First-principles data

reaction Rh(C2H4)2(acac)(g) + 1/2 CH3OH(g) → Rh(s) + Hacac(g) + 2 C2H4(g) + 1/2 HCHO(g), Hacac: acetylacetone (enol), acac: acetylacetonate
functional: RPBE//rev-vdW-DF2
remark: this method missed its lab check, putting depositions too far uphill
electronic reaction energy ΔEr: 0.23 eV
reaction Gibbs energy at 200 °C with all gaseous species at partial pressures of 1 bar: -1.47 eV
reaction Gibbs energy at 300 °C with all gaseous species at partial pressures of 1 bar: -1.78 eV
reaction Gibbs energy at 400 °C with all gaseous species at partial pressures of 1 bar: -2.09 eV